Computed values

ωB97M-V//r2SCAN+rVV10 gives the reaction N-H* + Hf(NMe2)4 → N-Hf(NMe2)3* + HNMe2 (Hf(NMe2)4 = tetrakis(dimethylamido)hafnium) on aminated m-HfO2(001) with 3.8 bridging NH2/nm² and 3.8 bridging OH/nm² (1.06 nm² surface unit cell) (remark: not checked against measurements; the slab has a lower form) a reaction energy (from the separated reactants to the adsorbed products) of -1.90 eV, a reaction energy (from the separated reactants to the separated products) of -1.29 eV, a reaction energy (from the separated reactants to the separated products, with the surface annealed) of -1.56 eV and a desorption energy of the gaseous product of 0.60 eV.
transition-state theory on r2SCAN+rVV10 gives (cyclopentadienyl)tris(dimethylamido)hafnium adsorbed on a full inhibitor layer of butyltrihydroxysilane (bound by Si(nBu)(OH)3 → SiC4H11O3* + ½ H2; 5.1 per nm²), less one molecule per cell, on clean (0001) surface of ruthenium (lateral cell area 1.57 nm², under 10 Pa of gas) (remark: not checked against measurements; the reference layer relaxed to a lower form; with estimated vibrations) a log10 of the equilibrium fractional coverage by the intact molecule, ignoring reactions (250 °C) of -9.1.
optB88-vdW//r2SCAN+rVV10 predicts that the reaction C2H5S* → C2H4 + S* + H* at a full inhibitor layer of ethanethiol (bound by EtSH → C2H5S* + ½ H2; 5.0 per nm²) on TiN(100) (clean surface) (1.78 nm² surface unit cell) (remark: r2SCAN+rVV10 missed its lab check on layers' densities and losses) has an activation barrier of 2.23 eV, a reaction energy (to the adsorbed products) of 1.98 eV, a reaction energy (to the separated products) of 2.03 eV and a desorption energy of the gaseous product of 0.04 eV.
transition-state theory on ωB97M-V//r2SCAN+rVV10 predicts that the reaction O-H* + AlH3(NMe3) → O-AlH2(NMe3)* + H2 (AlH3(NMe3) = trihydrido(trimethylamine)aluminium) at a full inhibitor layer of (dimethylamino)trimethylsilane (bound by SiMe3(NMe2) + H* → SiC3H9* + C2H7N; 2.8 per nm²), less one molecule per cell, on a-SiO2 with a surface OH coverage of 4.1 per nm² (lateral cell area 1.45 nm², under 10 Pa of gas) (remark: not checked against measurements; one patch of a glass that a learned potential made; the slab has a lower form; with estimated vibrations) has a log10 of the rate constant of the reaction from the adsorbed state in s⁻¹ (250 °C) of 3.4.
r2SCAN+rVV10 gives the reaction Hf(NMe2)4 → C8H23HfN4* + H* (by C-H scission; Hf(NMe2)4 = tetrakis(dimethylamido)hafnium) at a full inhibitor layer of butanoic acid (bound by nPrCOOH → C4H7O2* + ½ H2; 6.1 per nm²) on clean (111) surface of copper (1.48 nm² surface unit cell) (remark: not checked against measurements; a surface atom is drawn up, over an unknown barrier; from a constrained structure, not a true saddle) a transition-state energy (relative to the separated reactants) of 3.40 eV and an activation barrier (from the adsorbed state) of 4.00 eV.
RPBE//r2SCAN+rVV10 predicts that H2 adsorbed on a full inhibitor layer of pyrrole (bound by pyrrole → C4H4N* + ½ H2; 4.7 per nm²) on bare W(110) (1.48 nm² cell) (remark: r2SCAN+rVV10 missed its lab check on layers' densities and losses) has a molecular adsorption energy (negative if bound) of 0.26 eV.